Computed values

Within LAK on r2SCAN geometries, a Zn atom (bonded to 4 O; 3.77 Å from the defect) at interstitial H (charge -1; as H on metal; nearest metals Zn at 1.6 Å, In at 1.9 Å, Zn at 2.4 Å, Zn at 2.7 Å and In at 2.8 Å) in amorphous indium zinc oxide with an atomic In:Zn ratio of 1:1 (remark: such values missed their lab check; a learned potential made the glass; usually not the lowest form at this charge) is found to have a zinc-67 quadrupolar coupling C_Q of 27.2 MHz.
A surface Rh atom (bonded to 9 Rh, and to N of the adsorbate; 0.1 Å above the adsorbate-free surface's top heavy atom) beside intact adsorbed HNMe2 on clean Rh(111) (coverage 1.01 per nm²) was studied in r2SCAN ΔSCF on r2SCAN+rVV10 geometries (remark: its lab check passed, but had no case like this), where its Rh 3d5/2 core-level binding energy relative to E$_{F}$ (calibrated against one experimental peak) equals 307.18 eV, its Rh 3d5/2 binding energy shift relative to the substrate peak equals -0.04 eV, its initial-state part of BE(Rh 3d5/2) − BE(substrate Rh 3d5/2) equals -0.21 eV and its final-state (screening) contribution to the Rh 3d5/2 binding energy shift from the substrate line equals 0.17 eV.
Within HSE06 on r2SCAN+rVV10 geometries, the (21-30) 180° domain wall in wurtzite Al$_{0.667}$Y$_{0.333}$N (an IDB* with a kink every 2½ cells, whose step moves those kinks, one random arrangement of 216 sites) (remark: not checked against measurements) is found to have a domain wall energy per unit area of 207 mJ/m².
Within ωB97X-D3(BJ), gaseous WCl2(NH2)⁻ (triplet, anion of: amidodichlorotungsten) (remark: a ground state's spin is unsure) is found to have a centre-to-ligand W–Cl distance of 2.323 Å, a d(W–N) of 1.929 Å, a Cl–W–Cl angle of 129 deg and a Cl–W–N angle of 116 deg.
Within r²SCAN, the 11 non-hydroxyl O atoms (those within 4 Å of the defect) at interstitial H (charge +1; as a hydroxyl; nearest metals Ga at 2.4 Å, Ga at 2.4 Å, Ga at 2.9 Å, Ga at 3.1 Å and Ga at 3.7 Å) in amorphous gallium zinc oxide with an atomic Ga:Zn ratio of 1:1 (remark: not checked against measurements; a learned potential made the glass; without the cell's charged background, about 0.2 eV higher per unit of positive charge) is found to have a mean O 1s binding energy shift in the initial-state approximation, relative to the same atoms without the defect of 0.09 eV.
Within LAK on r2SCAN geometries, an In atom (with a share of the trapped electrons; neighbours O at 2.16, 2.17, 2.23 and 2.27 Å; nearest metal Ga at 2.75 Å; 1.75 Å from the defect) at an O vacancy (charge 0; the missing O was bonded to 2 In, 1 Ga and 1 Zn; nearest metals Ga at 1.6 Å, In at 1.7 Å, Zn at 2.1 Å, In at 2.5 Å and In at 3.5 Å) in a-In–Ga–Zn–O with cation ratio In:Ga:Zn = 2:3:1 (remark: such values missed their lab check, which had only other elements; a learned potential made the glass) is found to have an indium-115 quadrupolar coupling C_Q of 257 MHz and a η (EFG) of 0.39.
the NO$_{2}$⁻ anion in water (singlet; ligand, in any protonation state: nitrite) was studied in ωB97M-V/SMD//B3LYP-D4 with no outer waters, where its IAO-derived charge q on the most negatively charged ligating atom equals -0.60 e.
Within ωB97M-V//PBE0-D3(BJ), the gas-phase reaction Zr(OMe)4 → ZrH(OMe)3 + HCHO (remark: not checked against measurements) is found to have a reaction enthalpy ΔH$_{r}$ at T = 298 K of 249.1 kJ mol⁻¹, a Gibbs free energy of reaction at 298 K and 1 bar of 202 kJ mol⁻¹, a Gibbs free energy of reaction at 500 K and 1 bar of 166 kJ mol⁻¹ and a Gibbs free energy of reaction at 700 K and 1 bar of 129 kJ mol⁻¹.
the reaction MoOBr2* → MoOBr* + Br* on Si-terminated hexagonal MoSi2(10-11) was studied in optB88-vdW//rev-vdW-DF2 (remark: this method puts whole depositions too far uphill; the surface itself rearranges), where its energy change of the surface reaction, each species adsorbed on its own equals -0.07 eV.
a BaTiO$_{3}$(001) thin-film capacitor (polar tetragonal P4mm phase) with Ni-terminated NiAl(001) electrodes at zero bias (short circuit) (17 cation planes thick, ending in TiO2, CsCl-type NiAl strained to fit the film, abrupt single-domain model, planes counted from the interface that the polarization points away from) was studied in r2SCAN+rVV10 (remark: not checked against measurements), where its out-of-plane polar shift between the cation and anion sublattices at cation layer 13 equals 0.10 Å, its out-of-plane polar shift between the cation and anion sublattices at cation layer 14 equals 0.07 Å, its out-of-plane polar shift between the cation and anion sublattices at cation layer 15 equals 0.07 Å, its out-of-plane polar shift between the cation and anion sublattices at cation layer 16 equals 0.06 Å and its out-of-plane polar shift between the cation and anion sublattices at cation layer 17 equals 0.04 Å.
O interstitial defect in a low-density amorphous InGaZnO$_{4}$ network (5.24 g cm⁻³) was studied in HSE06 (relaxed in HSE06) (remark: a learned potential made the glass; not checked against measurements, and a related check on crystals missed), where its σ[ε(0/-2)], site-to-site equals 0.19 eV, its σ[ε(0/-1)], site-to-site equals 0.25 eV, its SD over sites of the (0/-2) CTL above the VBM equals 0.21 eV, its SD over sites of the (0/-1) CTL above the VBM equals 0.23 eV, its σ[ε(-1/-2)], site-to-site equals 0.30 eV and its SD over sites of the (-1/-2) CTL above the VBM equals 0.33 eV.
the reaction H2O2* → 2 OH* on Mo(110) was studied in harmonic transition-state theory on r2SCAN+rVV10//rev-vdW-DF2 (remark: the same calculation in rev-vdW-DF2 missed its lab check on barriers; no saddle, as the path falls straight to the products; a reactant or product has no intact minimum), where its 300 °C reverse rate constant per site at unit coverages, log10(k/s⁻¹) equals -27.3.
N on Si's site next to a vacancy of Si in diamond cubic Si (Fd-3m) (charge 0, spin 1/2, about Cs symmetry, nucleus: Si with 4 Si at 2.35 to 2.37 Å, 3.82 Å from the atom with the most spin, mean of 2 alike) was studied in DD-PBE0 on HSE06 geometries (remark: the isotropic part lacks core polarization), where its ²⁹Si isotropic hf coupling (A$_{xx}$ + A$_{yy}$ + A$_{zz}$)/3 equals -27.5 MHz and its silicon-29 dipolar hyperfine coupling constant (A∥ − A$_{iso}$)/2 equals -4.57 MHz.
Within r²SCAN, an O atom (bonded to 2 In and 2 Zn; 3.67 Å from the defect) (the lower in shift of 2 such) at interstitial H (charge -1; as H on metal; nearest metals Zn at 1.6 Å, In at 2.0 Å, Zn at 2.8 Å, Zn at 3.5 Å and Zn at 3.6 Å) in a-In–Ga–Zn–O with cation ratio In:Ga:Zn = 2:1:2 (remark: not checked against measurements; a learned potential made the glass; usually not the lowest form at this charge; without the cell's charged background, about 0.2 eV higher per unit of positive charge; with the core hole its sign may differ) is found to have an initial-state O 1s binding energy relative to the average for oxygen in the defect-free film of 0.12 eV and an O 1s binding energy shift in the initial-state approximation, relative to the same atom without the defect of 0.04 eV.
Within B2GP-PLYP-D3(BJ)//ωB97X-D3(BJ), dissociative electron ionisation of an isolated Si(O)HBr molecule giving neutral SiHBr, O⁺ and 2 outgoing electrons (remark: not checked against measurements) is found to have a thermochemical threshold E$_{th}$(0 K) of 19.67 eV.
Within HISS, O vacancy with 2 added F atoms near the amorphous HfO$_{2}$/amorphous InGaZnO$_{4}$ interface (0.0 Å into the amorphous HfO2 from interface 1) (remark: one site in one model; a metastable level in HSE06; includes a wider rearrangement of the stack; the same calculation in HSE06 missed its lab check) is found to have a (+2/+1) charge transition level above the VBM of amorphous InGaZnO$_{4}$ of 2.59 eV and a (+1/0) charge transition level above the VBM of amorphous InGaZnO$_{4}$ of 1.73 eV.
the reaction AlHF* → AlH* + F* on Ir(111) was studied in optB88-vdW//rev-vdW-DF2 (remark: the same calculation in rev-vdW-DF2 missed its lab check; a bond is so stretched that an adsorbate may be little more than its pieces; the top lies below the separated reactants or products), where its forward activation barrier from the adsorbed reactant equals 2.39 eV.
a shorted capacitor of tetragonal (P4mm) KNbO3 (001) between Pd(001) electrodes (17 cation planes thick, ending in KO, fcc Pd strained to fit the film, abrupt single-domain model) was studied in r2SCAN+rVV10 (remark: this method missed its lab check; includes any change in the interface's bonding), where its n-type Schottky barrier for P away from the electrode relative to P toward it equals 0.79 eV, its change in electron Schottky barrier height on polarization reversal, scaled to a thick film (P away from minus toward the electrode) equals 1.08 eV and its effective interfacial screening length equals 0.126 Å.
the gas-phase dissociative ionization e⁻ + SnH3(SMe) → SnH2(SMe)⁺ + H + 2 e⁻ was studied in ωB97M-V//ωB97X-D3(BJ) (remark: not checked against measurements), where its thermochemical threshold E$_{th}$(0 K) equals 10.10 eV.
a w-Al$_{0.67}$Sc$_{0.33}$N(0001) capacitor (Al(111) electrodes, shorted, V = 0) (10 cation planes thick, ordered alloy with zigzag chains of the rarer cation, fcc Al strained to fit the film, abrupt single-domain model) was studied in r2SCAN+rVV10 (remark: not checked against measurements), where its minimum principal strain of the electrode matched to the film (tensile positive) equals 0.0 % and its algebraically larger principal strain of the electrode made commensurate with the film (compression negative) equals 0.5 %.
Within r²SCAN, an O atom (bonded to 3 In and 1 Zn; 2.61 Å from the defect) at interstitial H (charge -1; as H on metal; nearest metals In at 1.9 Å, In at 1.9 Å, In at 2.1 Å, In at 3.0 Å and In at 3.2 Å) in amorphous indium zinc oxide with an atomic In:Zn ratio of 5:1 (remark: not checked against measurements; a learned potential made the glass; usually not the lowest form at this charge; without the cell's charged background, about 0.2 eV higher per unit of positive charge; with the core hole its sign may differ) is found to have an initial-state O 1s binding energy relative to the average for oxygen in the defect-free film of 0.33 eV and an O 1s binding energy shift in the initial-state approximation, relative to the same atom without the defect of 0.02 eV.
Within LAK on r2SCAN geometries, an In atom (bonded to 5 O; 2.70 Å from the defect) at interstitial H (charge -1; as a hydroxyl; nearest metals In at 2.7 Å, In at 2.7 Å, In at 2.7 Å, In at 2.8 Å and In at 2.9 Å) in amorphous indium gallium oxide with an atomic In:Ga ratio of 3:1 (remark: such values missed their lab check, which had only other elements; a learned potential made the glass; it may ionize in a larger cell; metals trap two of the electrons, and in HSE06 such forms are almost never as stable as charge +1) is found to have an indium-115 quadrupolar coupling C_Q of -330 MHz.
one Pt atom filling a single Mo vacancy 0.6 Å beneath the Si-terminated (110) facet of Mo$_{3}$Si was studied in rev-vdW-DF2 (remark: this method missed its lab check on pure metals), where its substitution energy of Pt for Mo relative to bulk Pt and bulk Mo equals -0.32 eV and its E$_{segr}$ from a like site at 4.1 Å depth to this site (negative if exothermic) equals -1.41 eV.
Mg on Hf's site in HfZrO4 (Pc) (net spin 1 μB at charge +1 and 0 μB at charge 0, in a metastable form at charge 0) was studied in r²SCAN (remark: the same atoms are lower as another defect; such barriers missed their lab check, and real ones can be far lower), where its classical electron capture barrier at charge +1 from the configuration coordinate diagram equals 1.69 eV.